Simulation summary

[PBE] BaRuO3 (Cmmm), on the lattice of SrRuO3: density of states within about 0.4 eV of the Fermi energy = 0.616 states/eV per atom, spin polarization ratio near the Fermi energy = -0.95 %, max. atomic spin moment ms = 0.827 Bohr magnetons